Calculated properties

a single Rh adatom at an A step (with a square microfacet) of Os(0001); r²SCAN+rVV10; minimum Os distance at the step's foot: 2.57 angstrom; q_Bader at the step foot: -0.13 e; size of the Hirshfeld local spin moment at the step foot: 0.00 μ_B